First-principles data

Task: estimate the PET-OMAD-S (machine-learned potential) result for a neutral Zn vacancy in TiZnTe4 in P2/m (24-atom cell, from the pure elements).
Answer: defect formation energy 0.9 eV